r²SCAN gives CuK6F12 (R-3, no. 148) a magnitude of the VBM offset between spin channels of 0.55 eV.

r²SCAN predicts that ZrSiSb2 (Pm) has a Sb 5p electron count per atom (filled states) of 3.4 and an occupied Sb 5p band center relative to the Fermi level of -3.37 eV.

r²SCAN predicts that TiRhPdCu (Pmmm) has a magnitude of the Cu quadrupole coupling constant of 15.2 MHz and a highest ν_NQR(Cu) of 7.77 MHz.

HSE gives Ag5LaBa2Se6 (C2/m, no. 12) a calculated direct gap Eg^dir of 2.13 eV and a calculated energy gap including spin-orbit interaction of 1.94 eV.

r²SCAN gives high-pressure clinoenstatite (MgSiO3) (C2/c) a Si 3p electron count per atom (filled states) of 0.9, a band center ε_3p − E_VBM of occupied Si states of -4.62 eV, an O 2p electron count per atom (filled states) of 5.3 and a band center ε_2p − E_VBM of occupied O states of -2.81 eV.

r²SCAN predicts that Ni2CaP2 (P4/nmm, no. 129) has a real part of the dielectric function at 633 nm of -4.7 and an imaginary part of the dielectric function at 633 nm of 11.

r²SCAN predicts that SnMnCa (P4/nmm, no. 129) has a mean net atomic charge of Ca from Bader analysis of 1.38 e, a mean net atomic charge of Mn from Bader analysis of 0.30 e and a mean net atomic charge of Sn from Bader analysis of -1.68 e.

r²SCAN predicts that Pd5SbP (P4/mmm, no. 123) has a modulus of elasticity in shear of 37.6 GPa, a tensile modulus of 105 GPa, a lateral contraction ratio ν of 0.39, a crystal density of 10.3 g/cc, a hydrostatic bulk modulus of 162 GPa and a universal anisotropy index A^U of 0.27.

r²SCAN predicts that Rb3H3As2O8 (P1, no. 1) has a ΔEf of -1.6 eV per atom.

r²SCAN gives WTiB3 (Cmcm, no. 63) an unscreened Drude plasma frequency ħω_p of 4.92 eV, a lowest principal unscreened plasma frequency of 4.68 eV, a plasmonic quality factor −ε1/ε2 at 633 nm of 0.01, a solar absorptance of an opaque sample of 39 %, a T_vis of a 10 nm film of 21 % and a spectral extent of optical hyperbolicity of 0.00 eV.

r²SCAN gives Rh4Mn3Zr (Im-3m, no. 229) a m(Zr) of -0.22 μB, a m(Mn) of 3.96 μB and a m(Rh) of 0.55 μB.

r²SCAN+rVV10 gives K2TeBr2Cl4 (I4/m, no. 87) a K 3p electron count per atom (filled states) of 6.0, a band center ε_3p − E_VBM of occupied K states of -12.55 eV, a Te 5s electron count per atom (filled states) of 2.0, a band center ε_5s − E_VBM of occupied Te states of -10.73 eV, a Te 5p electron count per atom (filled states) of 2.7 and a Br 4p electron count per atom (filled states) of 5.4.

r²SCAN gives AlCuTi (Cmcm, no. 63) a log-log slope of magnetic moment versus volume of 4.42 and a hydrostatic bulk modulus of 135 GPa.

r²SCAN predicts that Zn2CuPt3 (P4/mmm, no. 123) has a DOS(EF) (with SOC) of 0.29 per eV per atom and a cohesion energy calculated with SO coupling of 4.17 eV per atom.

r²SCAN predicts that MnZn2CuSe4 (I-42m, no. 121) has a principal component of the electric field gradient at the copper site of 1.52 ×10²¹ V/m², a η of the EFG at Cu of 0.00, a magnitude of the Cu quadrupole coupling constant of 8.07 MHz, a highest ν_NQR(Cu) of 4.03 MHz, a principal component of the electric field gradient at the zinc site of -0.26 ×10²¹ V/m² and a η of the EFG at Zn of 0.00.

r²SCAN gives Fe4ZrHf (F-43m, no. 216) a ΔEf of -0.2 eV per atom.